Computed values

According to r²SCAN+rVV10 shifted to the HSE06 gap, ZrH₂I₂Br₂ (C2/m, #12) has a refractive index extrapolated to infinite wavelength of 2.20, a high-frequency dielectric constant of 4.86, a n at 589 nm of 2.64, a long-wavelength refractive-index anisotropy of 0.155, a birefringence Δn at 589 nm of 0.823 and a direct absorption onset at α = 1 μm⁻¹ of 2.07 eV.
According to r²SCAN shifted to the HSE06 gap, potassium palladium carbide (K₂PdC₂) (P-3m1, #164) has a refractive index extrapolated to infinite wavelength of 2.20, a high-frequency dielectric constant of 4.84, a n at 589 nm of 2.62, a long-wavelength refractive-index anisotropy of 0.749, a birefringence Δn at 589 nm of 1.394 and a direct absorption onset at α = 1 μm⁻¹ of 2.30 eV.
At the r²SCAN shifted to the HSE06 gap + spin-orbit coupling level, sodium lead scandium fluoride (NaPbScF₆) (P-31c, #163) shows a refractive index extrapolated to infinite wavelength of 1.57, a high-frequency dielectric constant of 2.46, a n at 589 nm of 1.59, a long-wavelength refractive-index anisotropy of 0.006, a birefringence Δn at 589 nm of 0.005 and an Abbe number Vd of 43.
At the r²SCAN+rVV10 shifted to the HSE06 gap level, francium rubidium cadmium antimonide (Fr₂Rb₂CdSb₂) (R-3m, #166) shows a refractive index extrapolated to infinite wavelength of 2.42, a high-frequency dielectric constant of 5.86, a n at 589 nm of 3.20, a long-wavelength refractive-index anisotropy of 0.548, a birefringence Δn at 589 nm of 1.489 and a direct absorption onset at α = 1 μm⁻¹ of 1.79 eV.
At the r²SCAN shifted to the HSE06 gap level, GaMo4Se4S4 (F-43m) shows a refractive index extrapolated to infinite wavelength of 3.33, a high-frequency dielectric constant of 11.1, a n at 589 nm of 3.77, a direct absorption onset at α = 1 μm⁻¹ of 1.00 eV, a theoretical onset–gap separation (E_onset − E_gap) of 0.01 eV and a direct absorption onset at α = 10 μm⁻¹ of 1.25 eV.
According to r²SCAN shifted to the HSE06 gap, TlCuInF6 (Imma) has a refractive index extrapolated to infinite wavelength of 1.52, a high-frequency dielectric constant of 2.31, a n at 589 nm of 1.53, a long-wavelength refractive-index anisotropy of 0.039, a birefringence Δn at 589 nm of 0.042 and an Abbe number Vd of 53.
At the r²SCAN+rVV10 shifted to the HSE06 gap level, NaBiCl4 (C2/c) shows a refractive index extrapolated to infinite wavelength of 1.88, a high-frequency dielectric constant of 3.53, a n at 589 nm of 1.94, a long-wavelength refractive-index anisotropy of 0.029, a birefringence Δn at 589 nm of 0.032 and an Abbe number Vd of 21.
According to r²SCAN+U shifted to the HSE06 gap, barium nickel rhenium oxide (BaNiReO₆) (C2, #5) has a refractive index extrapolated to infinite wavelength of 2.23, a high-frequency dielectric constant of 4.99, a n at 589 nm of 2.38, a long-wavelength refractive-index anisotropy of 0.220, a birefringence Δn at 589 nm of 0.302 and a direct absorption onset at α = 1 μm⁻¹ of 2.76 eV.
At the r²SCAN+rVV10 shifted to the HSE06 gap level, Ca₂GeTe₃ (Immm, #71) shows a refractive index extrapolated to infinite wavelength of 3.33, a high-frequency dielectric constant of 11.1, a long-wavelength refractive-index anisotropy of 0.746, a birefringence Δn at 589 nm of 0.523, a direct absorption onset at α = 1 μm⁻¹ of 1.59 eV and a theoretical onset–gap separation (E_onset − E_gap) of 0.00 eV.
At the r²SCAN+rVV10 shifted to the HSE06 gap level, barium osmium fluoride (BaOs₂F₁₂) (P-1, #2) shows a refractive index extrapolated to infinite wavelength of 1.68, a high-frequency dielectric constant of 2.81, a n at 589 nm of 1.70, a long-wavelength refractive-index anisotropy of 0.026, a birefringence Δn at 589 nm of 0.027 and an Abbe number Vd of 38.
According to r²SCAN+rVV10 shifted to the HSE06 gap, Tl5Ag3(P2S6)2 (C2/c) has a refractive index extrapolated to infinite wavelength of 2.56, a high-frequency dielectric constant of 6.54, a n at 589 nm of 2.74, a long-wavelength refractive-index anisotropy of 0.092, a birefringence Δn at 589 nm of 0.108 and a direct absorption onset at α = 1 μm⁻¹ of 2.79 eV.
According to r²SCAN+rVV10 shifted to the HSE06 gap, CeAg2CuCl8 (P-1) has a refractive index extrapolated to infinite wavelength of 2.41, a high-frequency dielectric constant of 5.80, a n at 589 nm of 2.17, a long-wavelength refractive-index anisotropy of 0.604, a birefringence Δn at 589 nm of 0.944 and a direct absorption onset at α = 1 μm⁻¹ of 1.61 eV.